{"formula": "V4GaC2As", "sg": "P-6m2", "xc": "r2SCAN+rVV10", "average DOS within approximately ±0.2 eV of the Fermi level [states/eV per atom]": 0.533}
{"formula": "CaMg2Ir", "sg": "No. 63", "xc": "PBEsol", "volume [A^3/atom]": 21.6}
{"formula": "ordered GeS0.75Te0.25", "sg": "No. 38", "xc": "PET-MAD-S 1.6 (machine-learned potential)", "lowest zone-center optical phonon frequency (negative if imaginary) [1/cm]": -124.6}
{"formula": "La4Cu4O4SSe3", "sg": "No. 99", "case": "+1.6% uniaxial strain along [110], other dimensions held", "xc": "r2SCAN", "mean nearest-neighbour (NN) spacing [Å]": 2.398, "shortest bond length from La to its first coordination sphere [Å]": 2.366, "maximum distance from La to its first-shell neighbors [Å]": 2.395}